Calculated properties

When HI adsorbed on Ru(0001) precovered with 5.9 Cl per nm² (1.02 nm² cell) is calculated with rev-vdW-DF2 (remark: this method missed its lab check on clean surfaces), the binding energy to the surface (negative if bound) is -0.86 eV.